{"compound": "beta-silicon nitride", "system": "started as P63", "method": "PBEsol", "ΔE (vs. P63/m phase) [meV per atom]": 0.00}